{"compound": "IrPt8", "space_group": "I4/mmm, tetragonal", "system": "(100) face, slab thickness = 8.3 Å", "method": "v2-sregTM", "vacuum work function [eV]": 5.45}
{"compound": "La3GaO", "space_group": "P4/mmm, tetragonal", "system": "(110) face, slab thickness = 8.0 Å", "method": "PBEsol", "vacuum work function [eV]": 2.84}
{"compound": "NbS2", "space_group": "R-3m", "system": "sheet, 2 layers", "method": "r2SCAN+rVV10", "vacuum work function [eV]": 5.44}
{"compound": "Ba2PtPd", "system": "(100)-oriented film, film thickness ~11 Å, plane indexed on the ordered lattice, Au replacing the outermost Pd atoms", "method": "r2SCAN", "vacuum work function [eV]": 2.56}
{"compound": "ZrPd2Al5", "space_group": "I4/mmm, tetragonal", "system": "(100) face, slab thickness = 4.1 Å", "method": "optB88-vdW", "vacuum work function [eV]": 4.14}
{"compound": "Ni2Cu", "space_group": "C2/c, monoclinic", "system": "(001) face, slab thickness = 4.0 Å", "method": "HSEsol", "remark": "doubtful: the cells may be in different spin or electronic states, so their differences needn't come from the stated change", "vacuum work function [eV]": 4.31}
{"compound": "LaZnAl", "space_group": "Pnma", "system": "(010) surface, 9.3 Å film", "method": "r2SCAN+SOC", "vacuum work function [eV]": 3.38}
{"compound": "Pd2Al", "space_group": "Pnma, orthorhombic", "system": "(001) face, slab thickness = 7.8 Å", "method": "LDA", "vacuum work function [eV]": 4.81}
{"compound": "Ca2Ni2Ge", "system": "(100)-oriented film, film thickness ~9 Å, plane indexed on the ordered lattice, Sr replacing the outermost Ca atoms", "method": "HSE06", "vacuum work function [eV]": 2.40}
{"compound": "HfIrSn", "system": "(110) film, about 9 Å thick, with Ru for the outermost Ir", "method": "PBEsol", "vacuum work function [eV]": 4.06}
{"compound": "ScGe3", "space_group": "Cmcm", "system": "(001) surface, 9.5 Å film", "method": "r2SCAN+SOC", "vacuum work function [eV]": 4.33}
{"compound": "Y5InTe4", "space_group": "I4/m, tetragonal", "system": "(100) face, slab thickness = 9.6 Å", "method": "HISS", "vacuum work function [eV]": 3.01}